Calculated properties

## HfTa3Si2Ge2 (Pm)
r2SCAN results
volume: 16.2 Å3/atom